Calculated properties

| crystal | symmetry | method | nearest neighbours (Ag–Ge) [Å] | nearest neighbours (La–Ag) [Å] | nearest neighbours (Ac–Ge) [Å] |
|---|---|---|---|---|---|
| LaAcAg2Ge2 | P-3m1 | DFT-r2SCAN | 2.64 | 3.31 | 3.42 |